Simulation summary

Formula; Symmetry; Case; Functional; Remark; Result
Pt2Ru3; P-3m1, trigonal; -; MACE-MPA-0 (machine-learned potential); -; formation energy 0.65 eV/atom
Bi2GeTe4; -; two-dimensional crystal; WC; doubtful; electron affinity 4.37 eV
Al2AsN; P4/mmm; -4.5% uniaxial strain along [100], other dimensions held; LDA; -; lowest optical phonon at the zone centre (negative if imaginary) -331.1 cm⁻¹
Nb2Zr; Fd-3m, cubic; -; r2SCAN; -; volume 20.1 Å³/atom
IrCu2Al; R3m; at 5 GPa; PET-OMAD-S (machine-learned potential); -; volume 12.3 Å³/atom
AuScSi; P-6m2, hexagonal; (0001)-plane biaxial strain: -1.5%, cell clamped out of plane; PBEsol; -; "energy relative to the unstrained cell 9.598 meV/atom; mean in-plane stress, positive in tension -6.076 GPa"
diantimony tritelluride; -; two-dimensional crystal; LAK; -; electron affinity 4.27 eV
HfO9Pb3RuZr; P3m1, trigonal; -; MACE-MPA-0 (machine-learned potential); -; volume 14.2 Å³/atom
Se4VZr; Pc, monoclinic; -2.4% equibiaxial strain in (001); PBEsol; -; net magnetic moment 0.17 μB/atom
C5Ge3Si8; Pm, monoclinic; -; SevenNet-l3i5 (machine-learned potential); -; volume 13.9 Å³/atom
Hf3Zr3SiC2N3; Cm; -; PBEsol; -; "lattice constant a 5.789 Å; lattice constant b 10.01 Å; lattice constant c 5.749 Å; density 9.566 g/cm³; mean distance to the nearest neighbour 2.246 Å; β of the conventional cell 109.7 °"
Hf2SSe3; P-3m1, trigonal; P-3m1 ordered phase, 25% dissimilar pairs; r2SCAN; doubtful: it includes the strain energy of another functional's geometry; energy relative to the P3m1 order 0.003 meV/atom
CsCl-type AlRh; -; -; CHGNet 0.3.0 (machine-learned potential); -; "longitudinal speed of sound in a polycrystal 5.095 km/s; transverse speed of sound in a polycrystal 2.368 km/s; elastic Debye temperature 332.9 K"
MgPb2Se2Te; Imm2; -; PBE0@PBE; -; computed band gap 1.67 eV
N4Ti3Zr; Imma, orthorhombic; -; PET-OMAD-S (machine-learned potential); -; formation energy -1.91 eV/atom
GeSe8SiSn2; Cmm2, orthorhombic; -; PBE; -; density of states within about 0.4 eV of the Fermi level 0.414 states/eV per atom